Calculated properties

compound & case & theory & remark & shift of the onset of the O K-edge absorption (relative to the same atom without the defect) [eV] & shift of the centroid of the O K-edge absorption (relative to the same atom without the defect) [eV] \\
\hline
a-InGaZnO$_4$ model prepared by cooling at 3 K/ps & O atom (neighbours Ga at 1.90 Å (which has 4 O), In at 2.20 Å (7 O), In at 2.21 Å (6 O), In at 2.57 Å (6 O); 3.27 Å from the defect) at an O vacancy (charge 0; the missing O was bonded to 2 Ga and 1 Zn; nearest metals Ga at 1.4 Å, Zn at 1.4 Å, Ga at 2.1 Å, Zn at 3.5 Å and Zn at 3.6 Å) & LAK with a full core hole on r²SCAN geometries & such values missed their lab check; a learned potential made the glass & -0.15 & 0.08 \\
a-InGaZnO (In:Ga:Zn = 1:1:4) & O atom (neighbours Zn at 1.94 Å (which has 4 O), Zn at 1.95 Å (4 O), Zn at 2.01 Å (4 O), Zn at 2.02 Å (3 O); 2.6 Å from the defect) at an O vacancy (charge 0; the missing O was bonded to 1 In and 3 Zn; nearest metals Zn at 1.5 Å, Zn at 1.7 Å, In at 1.9 Å, Zn at 2.5 Å and Zn at 3.6 Å) & r²SCAN with half a core hole & such values missed their lab check; a learned potential made the glass & -0.14 & -0.29 \\
a-InZnO (In:Zn = 1:1) & O atom (neighbours Zn at 2.02 Å (which has 3 O), Zn at 2.03 Å (5 O), In at 2.06 Å (5 O), In at 2.15 Å (5 O); 2.67 Å from the defect) at an O vacancy (charge 0; the missing O was bonded to 3 In and 1 Zn; nearest metals Zn at 1.8 Å, In at 2.0 Å, In at 2.5 Å, In at 2.7 Å and Zn at 2.8 Å) & r²SCAN with a full core hole & such values missed their lab check; a learned potential made the glass & -0.39 & 0.00 \\
a-Ga$_2$O$_3$ & O atom (neighbours Ga at 1.89 Å (which has 5 O), Ga at 1.90 Å (4 O), Ga at 1.93 Å (4 O); 3.84 Å from the defect) at an O vacancy (charge +2; the missing O was bonded to 3 Ga; nearest metals Ga at 1.7 Å, Ga at 2.0 Å, Ga at 2.0 Å, Ga at 3.0 Å and Ga at 3.5 Å) & r²SCAN with a full core hole & such values missed their lab check; a learned potential made the glass; includes a lasting rearrangement of the glass & 0.34 & -0.47 \\
a-InGaZnO (In:Ga:Zn = 4:2:3) & O atom (neighbours Zn at 1.89 Å (which has 4 O), Zn at 1.96 Å (4 O), In at 2.05 Å (4 O), In at 2.62 Å (6 O); 1.84 Å from the defect) at an O vacancy (charge +2; the missing O was bonded to 2 In, 1 Ga and 1 Zn; nearest metals Zn at 2.0 Å, In at 2.2 Å, Ga at 2.3 Å, In at 2.6 Å and Zn at 3.1 Å) & LAK with a full core hole on r²SCAN geometries & such values missed their lab check; a learned potential made the glass & -0.24 & -0.54 \\
a-InZnO (In:Zn = 1:3) & O atom (neighbours Zn at 1.84 Å (which has 3 O), Zn at 2.01 Å (4 O), Zn at 2.08 Å (4 O), Zn at 2.35 Å (5 O); 3.54 Å from the defect) at an O vacancy (charge +2; the missing O was bonded to 1 In and 3 Zn; nearest metals In at 2.1 Å, Zn at 2.3 Å, Zn at 2.7 Å, Zn at 3.1 Å and Zn at 3.2 Å) & r²SCAN with half a core hole & such values missed their lab check; a learned potential made the glass & -0.50 & -0.37 \\